Compound	Case	Method	Remark	Result
a-SiO2 slab with 4.1 surface OH per nm²	reaction O-[C5H10F3Si]* + Ru(EtCp)2 → O-Ru(EtCp)* + [C5H10F3Si]EtCp (Ru(EtCp)2 = bis(ethylcyclopentadienyl)ruthenium) at a full inhibitor layer of (dimethylamino)dimethyl(3,3,3-trifluoropropyl)silane (bound by SiMe2(C2H4CF3)(NMe2) + H* → SiC5H10F3* + C2H7N; 2.1 per nm²), less one molecule per cell,, lateral cell area: 1.45 nm²	r²SCAN+rVV10	not checked against measurements; a higher saddle may lie on the way; an unconfirmed saddle; one patch of a glass that a learned potential made; the slab has a lower form	ETS relative to the separated reactants 2.67 eV; activation barrier from the adsorbed state 3.83 eV
a-HfO2 slab with 6.7 surface OH per nm²	reaction O-H* + HfCpCl3 → O-Hf(C5H5)Cl2* + HCl (HfCpCl3 = trichloro(cyclopentadienyl)hafnium) at a full inhibitor layer of acetylacetone (enol) (bound by Hacac + OH* → C5H7O2* + H2O; 3.3 per nm²), less one molecule per cell,, lateral cell area: 1.19 nm²	optB88-vdW//r²SCAN+rVV10	not checked against measurements; from a constrained structure, not a true saddle; one patch of a glass that a learned potential made; the inhibitors move aside, over an unknown barrier; the true top may be higher	ETS relative to the separated reactants 0.27 eV; activation barrier from the adsorbed state 0.95 eV; increase in TS energy caused by the inhibitor, relative to the uninhibited surface, each at its best site 1.46 eV